{"compound": "wolframite-type MoNiO₄", "system": "Ga substitutional on Ni, 1 in 4", "method": "LDA", "remark": "not the ground state", "net spin moment of the cell [μB]": 5, "largest spin moment on one atom [μB]": 1.347}
{"compound": "orthorhombic Nb₂Ag₅ZnS₈", "space_group": "C222", "system": "far pair", "method": "r²SCAN", "net spin moment of the cell [μB]": 2, "largest spin moment on one atom [μB]": 0.293, "interaction energy of the pair (negative for attraction) [eV]": 0.025}
{"compound": "YScIn2N4", "space_group": "P2/m", "system": "neutral In vacancy (site 1 of 2), 32-atom cell", "method": "rev-vdW-DF2", "remark": "doubtful: the moment doesn't fit the electron count, so bands are partly filled on this k-mesh", "net spin moment of the cell [μB]": 2.892, "largest spin moment on one atom [μB]": 0.254}
{"compound": "orthorhombic Ta₂O₅", "space_group": "Pmmn", "system": "Si substitutional on O (site 1 of 3), 10% Si", "method": "HSE12s", "remark": "doubtful", "net spin moment of the cell [μB]": 0.375, "largest spin moment on one atom [μB]": 0.088}